Formula & Symmetry & System & Functional & Remark & Formation energy from the elements [eV atom⁻¹] \\
\hline
orthorhombic SrCaIr$_2$Fe$_2$Sn$_4$ & C222, No. 21 & - & r2SCAN meta-GGA & not the ground state & -0.2 \\
rhombohedral VNb$_2$C$_2$ & R-3m, No. 166 & - & r2SCAN+D3(BJ)+SOC & - & -0.6 \\
cubic PtAgCu$_2$ & Fm-3m, No. 225 & - & r2SCAN meta-GGA & - & -0.1 \\
orthorhombic SrAgIn & Imm2, No. 44 & - & r2SCAN meta-GGA & - & -0.5 \\
Sr2Cu2ZnO2Se2 & I4/mmm & - & HSE06 hybrid DFT & - & -1.6 \\
hexagonal Ru$_7$Rh & P-6m2, No. 187 & - & PET-OMAD-S (machine-learned potential) & - & 0.0 \\
orthorhombic PbGe$_2$S$_2$Se & Cmc2$_1$, No. 36 & - & rSCAN & doubtful: it includes the strain energy of another functional's geometry & -0.3 \\
rhombohedral Ge$_3$Sc$_2$SeTe$_5$ & R3m, No. 160 & - & r2SCAN+rVV10 & - & -0.7 \\
ZrSc3Mo6Cr2 & R3m & - & r2SCAN meta-GGA & - & 0.1 \\
hexagonal Sc$_3$Os$_3$Ge$_2$Si & P-62m, No. 189 & - & DFT (PBEsol) & - & -0.8 \\
orthorhombic Co$_3$MoN$_4$ & Pmn2$_1$, No. 31 & - & PET-OMat-S (machine-learned potential) & - & 0.0 \\
cubic Zn$_4$TeSe$_3$ & P-43m, No. 215 & - & r2SCAN+D3(BJ)-ATM & - & -0.7 \\
tetragonal PtRhCuAl$_3$ & I4/mmm, No. 139 & - & DFT (PBEsol) & - & -0.8 \\
LaCuOS & P4/nmm & - & DFT (PBEsol) & - & -2.1 \\
Pb6S3SeTe2 & C2/m & - & DFT (PBEsol) & - & -0.5 \\
tetragonal Mg$_2$TeSe & P4/nmm, No. 129 & periodic 4/4 multilayer & PET-OMAD-S+D3(BJ) (machine-learned potential) & - & -1.0 \\
TaW2Mo & Immm & - & PET-OMAD-S (machine-learned potential) & - & -0.1 \\
hexagonal NbNiSn & P6$_3$/mmc, No. 194 & - & DFT (PBEsol) & - & -0.2 \\
tetragonal Ge$_4$AsP$_3$ & I4mm, No. 107 & - & SevenNet-0 (machine-learned potential) & - & 0.0 \\
orthorhombic Si$_3$Ge$_2$Sn & Imm2, No. 44 & - & PET-OMat-S (machine-learned potential) & - & 0.1 \\
SrZn2 & I41/amd & - & r2SCAN meta-GGA & - & -0.2 \\
trigonal NbV$_2$SiC$_4$ & P3m1, No. 156 & - & HSE06 hybrid DFT & - & 0.0 \\
tetragonal K$_2$Li$_2$SSe & P4mm, No. 99 & - & PET-MAD-S 1.6 (machine-learned potential) & - & -1.4 \\
rhombohedral Hg$_2$Zn$_3$S$_2$Se$_3$ & R3m, No. 160 & - & PET-OMat-S (machine-learned potential) & - & -0.5 \\